{"formula": "Zn4In2AsPN8", "sg": "Pm", "xc": "LDA", "remark": "doubtful: it includes the strain energy of another functional's geometry", "energy of mixing from Zn2InPN4 and Zn2InAsN4 in the Pmn21 structure [meV/atom]": 4.283}